Simulation summary

r2SCAN ΔSCF on r2SCAN+rVV10 geometries run on OH-terminated α-cristobalite SiO2(101) bearing 4.9 single Si–OH groups per square nanometer, O atom (in Cl3H2HfO3Sn; bonded to H and Sn; accepting an H bond from O) of the adsorbed product of the step Sn-O-H* + HfCl4 → Sn-O-HfCl3* + HCl (earlier: SnCl4 binds at O-H and loses Cl as HCl, then H2O replaces the grafted group's Cl with OH, releasing HCl (three times)), θ = 0.61 nm⁻² (remark: its lab check passed, but had no case like this; the product may have lower forms) finished: O 1s binding energy (referenced to the vacuum level of the adsorbate-free surface, calibrated to one measured line) = 538.66 eV, O 1s BE shift from the substrate signal = 0.69 eV, O 1s XPS shift due to initial-state effects, measured from the substrate's own peak = 0.84 eV, final-state contribution to the O 1s core-level shift relative to the substrate peak = -0.15 eV
r²SCAN run on Ti2CN [I4_1/amd], Co-on-Ti substitution (Co_Ti), alloy with ordered site occupancies finished: Co Bader charge = 0.89 e, local magnetic moment on Co = 1.90 Bohr magnetons, defect relaxation volume = -0.7 Å3, d_min(Co-C) = 2.03 Å, d_min(Co-N) = 2.22 Å
r2SCAN+rVV10 run on clean Ru(0001), reaction Ru(EtCp)2 → C14H17Ru* + H* (by C-H scission; Ru(EtCp)2 = bis(ethylcyclopentadienyl)ruthenium) at a full inhibitor layer of C6H6 (bound by C6H6 → C6H6*; 2.5 per nm²), less one molecule per cell,, supercell area of 1.57 nm² (remark: the inhibitors move aside, over an unknown barrier) finished: Bader atomic charge of the Ru atom taking part in the reaction, at the transition state = 0.08 e, Bader atomic charge of the C atom taking part in the reaction, at the transition state = -0.34 e, Bader atomic charge of the H atom taking part in the reaction, at the transition state = -0.01 e
PBEsol on HSE06 geometries run on Si2N2O [Cmc2_1], vacancy–Al defect pair (V_O–Al_Si), charge 0, spin 1/2, about C1 symmetry, nucleus: Si with 1 O at 1.62 Å and 3 N at 1.72 to 1.74 Å, 3.02 Å from the atom with the most spin (remark: this charge is never the stable one) finished: net spin within the atom's Voronoi cell = 0.007 electrons
a collision-limit estimate on PBE0-D3(BJ) run on the gas-phase reaction SiH3(NEt2) → SiH2(NEt2) + H (remark: not checked against measurements) finished: log₁₀ of the upper-bound high-pressure-limit rate coefficient in s⁻¹ at 200 °C = -21.9, log₁₀ of the upper-bound high-pressure-limit rate coefficient in s⁻¹ at 300 °C = -15.1, log₁₀ of the upper-bound high-pressure-limit rate coefficient in s⁻¹ at 400 °C = -10.3
r2SCAN+rVV10 run on MFM capacitor at 0 V (ferroelectric: Pca21 Hf0.5Zr0.5O2 (111), both electrodes: Rh (111)), 6 cation planes thick, ordered alloy, fcc Rh strained to fit the film, abrupt single-domain model, polarization counted from cubic fluorite, polarized from bottom to top, with one O vacancy just under cation plane 3 from the bottom (by its place in the cubic fluorite), on a site that is fourfold in the bulk, one per 45 Å², neutral cell (remark: not checked against measurements) finished: vacancy creation energy referred to O2 at 0 K, with no correction = 6.55 eV, Bader electron transfer ΔN (defect → bottom-electrode atoms) = 0.13, Bader electron transfer from the defect to the top electrode atoms = 0.10
r²SCAN run on Mo [Im-3m], interstitial Cl atom (Cl_i), energetically preferred site, Cl with 4 neighboring Mo, referenced to Cl2 gas (remark: not checked against measurements) finished: E_sol (no ZPE) = 6.17 eV, heat of solution with zero-point correction = 6.23 eV
r²SCAN run on low-density a-InGaZnO4 model with ρ = 5.24 g·cm⁻³, O atom (bonded to 3 In and 1 Zn at 2.01 to 2.29 Å), quenched sample no. 1, free of defects (remark: such values missed their lab check; a learned potential made the glass) finished: nuclear quadrupole coupling constant C_Q of ¹⁷O = 2.05 MHz, electric field gradient asymmetry parameter = 0.47
transition-state theory on RPBE//r2SCAN+rVV10 run on hydroxyl-covered α-Al2O3(0001) surface bearing 15.3 bridging OH groups nm⁻², reaction O-H* + AlMe3 → O-AlMe2* + CH4 (first ligand exchange), surface supercell of 1.37 nm² (remark: r2SCAN+rVV10 missed its lab check on barriers) finished: common logarithm of the barrier-crossing frequency per free site, in s⁻¹, from the gas at 1 Torr and 300 °C = -7.5, common logarithm of the barrier-crossing frequency per free site, in s⁻¹, from the gas at 1 Torr and 400 °C = -6.7, log10(k/s⁻¹) from the adsorbed state at 100 °C = -0.1, log10(k/s⁻¹) from the adsorbed state at 200 °C = 2.6, log10(k/s⁻¹) from the adsorbed state at 300 °C = 4.3, log10(k/s⁻¹) from the adsorbed state at 400 °C = 5.6
PBEsol run on Ru2B3 [P63/mmc], r2SCAN structure finished: average Fermi velocity = 6.87 ×10⁵ m/s
HSE06-D3//r2SCAN+rVV10 run on H2O adsorbed on bare rutile TiO2(110), coverage 0.87 per nm², intact (remark: depends on the slab's thickness) finished: energy of adsorption, negative when adsorption is favorable = -1.06 eV
harmonic transition-state theory on rev-vdW-DF2 run on dissociation of adsorbed SiH2SiH2 into 2 adsorbed SiH2 on the Si-terminated Mo3Si(110) surface (remark: this method missed its lab check on barriers; a lower path, on which other bonds change too, may exist) finished: log10 of the forward rate coefficient in s⁻¹ at 200 °C = 4.9, log10 of the forward rate coefficient in s⁻¹ at 300 °C = 6.2, log10 of the forward rate coefficient in s⁻¹ at 400 °C = 7.1, 300 °C reverse rate constant per site at unit coverages, log10(k/s⁻¹) = 5.3
RPBE//r2SCAN+rVV10 run on a-HfO2 with an areal fluorine density of 6.7×10¹⁴ cm⁻², reaction Hf(hfac)* + F* + Hhfac(g) → Hf(hfac)2* + HF(g) at a top Hf atom (originally bonded to 5 F and 1 O), cell area 1.19 nm² (remark: not checked against measurements; a state may be metastable; crowded by its periodic images; one patch of a glass that a learned potential made; the surface is metastable, as it has a lower form) finished: reaction energy of the ligand's uptake = 0.88 eV
PBE0-D3(BJ)//ωB97X-D3(BJ) run on gas-phase dissociative electron attachment e⁻ + MoCp2(OH)2 → MoCp2(OH) + OH⁻ (remark: not checked against measurements) finished: thermodynamic threshold (T = 0 K) = 1.30 eV
ωB97M-V//ωB97X-D3(BJ) run on dissociation of gaseous CF3CH2OH into CF3 and CH2OH, parent molecule: 2,2,2-trifluoroethanol (remark: not checked against measurements) finished: ΔE_diss(0 K) = 4.12 eV
r2SCAN molecular dynamics run on H/Si(111) (initially one H atop each surface Si) with 5.2 × 10¹⁴ cm⁻² of the H replaced by Br, recoil ejection of SiBr from the surface, COM kick to SiBr along the outward normal, 3 Si-Si bonds to slab, group's Si at depth 2.23 Å from topmost atom, A_cell = 1.15 nm², T = 0 K (remark: not checked against measurements) finished: outward kinetic energy of escaped silicon (estimated, 16.42 eV recoil) = 0.19 eV, estimated kinetic energy of outward center-of-mass motion of escaped SiBr for a recoil of 17.34 eV = 7.28 eV, estimated kinetic energy of outward center-of-mass motion of escaped SiBr for a recoil of 21.59 eV = 13.08 eV
non-spin-polarized r2SCAN+rVV10//rev-vdW-DF2 in VASP run on reaction Si3H8* + F* → SiH3SiH2SiH2* + HF* on CsCl-type RuSi(110) (remark: the same calculation in rev-vdW-DF2 missed its lab check; these minima needn't be the lowest) finished: forward barrier height from the neighboring reactant-side minimum to the saddle point = 1.650 eV, E_TS − E(local minimum just after the TS) = 0.404 eV
PBE0-D3(BJ)//ωB97X-D3(BJ) run on gaseous NH2Cl, name: chloroamine finished: vertical ionisation energy (VIE) = 10.24 eV
PBE0-D3(BJ)//ωB97X-D3(BJ) run on gas-phase dissociative ionization e⁻ + AlCl2(hfac) → AlCl(hfac) + Cl⁺ + 2 e⁻, hfac: hexafluoroacetylacetonato (remark: not checked against measurements) finished: thermodynamic threshold (T = 0 K) = 17.42 eV
DD-PBE0 run on H_i defect in amorphous In-Ga-Zn oxide, cation ratio In:Ga:Zn = 10:1:1, simulation cell of 177 atoms, sample ID 5, Fermi level at the conduction band bottom, energies vs. ½H2 (remark: a learned potential made the glass; not checked against measurements; includes a lasting rearrangement of the glass) finished: E_form at the most stable site (OH beside 2 trapped e⁻, q = -1) = -0.01 eV
LDA run on vacancy-compensated Ba-doped Pca2₁ ZrO2, Ba on 3.12% of cation sites and vacancies on 1.56% of O sites, biaxially strained (-3%) (001) film, one Zr31BaO63 special quasi-random supercell, monodomain state, direction 1 the long axis and direction 3 the polar axis, with P measured from fluorite (remark: not checked against measurements) finished: e31 = -0.40 C/m², e32 = -2.27 C/m², e15 = 0.05 C/m², e24 = 0.87 C/m²
optB88-vdW//rev-vdW-DF2 run on the reaction Ti(NH2)F* → TiF* + NH2* on N/Ti-terminated TiN(100) (remark: this method puts whole depositions too far uphill) finished: reaction energy for separately adsorbed reactants and products = 1.91 eV
HSE06 run on Zr5Sn4 [P6_3/mcm], r²SCAN geometry finished: average Fermi velocity = 4.53 ×10⁵ m/s
PBE0-D3(BJ)/SMD//B3LYP-D4 run on attack of HF2⁻ on SiF3-CH2SiH3 (a cluster representing SiC or SiCO) with Si–C cleavage in water, 3 additional explicit water molecules, 1 M etchant, associative mechanism (remark: this method missed its lab check) finished: product-complex free energy at 25 °C, referenced to the free reactants = -77.1 kJ/mol
PBEsol run on polar orthorhombic Hf0.5Zr0.5O2 (space group 29) with a cation-site Ti fraction of 6.25%, fully relaxed, one Hf15Zr15Ti2O64 SQS, uniform switching through the tetragonal P4_2/nmc structure (remark: the same calculation in r2SCAN+rVV10 missed its lab check; real films switch at far lower fields) finished: intrinsic coercive field from max. dE/dP along the path, forward switching = 11.5 MV/cm, E_c (intrinsic, max. path slope, backward) = 14.5 MV/cm
r2SCAN+rVV10 run on orthorhombic Pca21 HfO2 in which Al takes 12.5% of the metal sites by filling one adjacent metal plane after another normal to the a axis and 3.12% of the O atoms are removed to balance the charge, Hf28Al4O62 cell at zero stress, coherent polarization reversal in which polar layers become spacers and vice versa finished: average relative displacement of anions and cations on polarization reversal = 0.412 Å, average effective charge carried by an anion during switching = -1.94 e